DFT results

HSE predicts that the gallium-gallium pair (Ga_{Si}–Ga_{Si}) in 4H-silicon carbide (4H polytype, charge -1, spin 1/2, on the hexagonal site of Si and the hexagonal site of Si, about Cs symmetry, nucleus: Si with 4 C at 1.83 to 1.89 Å, 1.83 Å from the atom with the most spin) (remark: the isotropic part lacks core polarization) has a Si-29 contact hyperfine constant of 19.8 MHz and a ²⁹Si anisotropic HFCC A_aniso (A∥ = A_iso + 2A_aniso) of -0.22 MHz.
PBEsol on HSE06 geometries gives the gold-aluminum pair (Au_{Si}–Al_{Si}) in diamond cubic silicon (charge 0, spin 1, about C3v symmetry, nucleus: Si with 3 Si at 2.34 to 2.37 Å and 1 Al at 2.43 Å, 4.05 Å from the atom with the most spin, mean of 3 alike) (remark: the ground state is unsure; the isotropic part lacks core polarization) a Si-29 contact hyperfine constant of -7.57 MHz and a ²⁹Si anisotropic HFCC A_aniso (A∥ = A_iso + 2A_aniso) of -2.56 MHz.